{"compound": "an O vacancy with added N near the interface of amorphous HfO2 on amorphous InGa3Zn2O8", "system": "0.2 Å into the amorphous HfO2 from interface 1", "method": "HSE06", "remark": "one site in one model; shallow levels aren't counted; includes a wider rearrangement of the stack; a more oxidized form may be more stable", "stable charge state at the VBM of amorphous InGa3Zn2O8 [e]": 5}
{"compound": "Zn-on-Al substitutional defect near the amorphous Al2O3/amorphous InGa3Zn2O8 heterointerface", "system": "a-Al2O3 side, 5.2 Å from interface 1, site with 6 O nearest neighbors", "method": "TASK", "remark": "one site in one model; shallow levels aren't counted", "stable charge state at the VBM of amorphous InGa3Zn2O8 [e]": 0.00, "stable charge state at the CBM of amorphous InGa3Zn2O8 [e]": -1}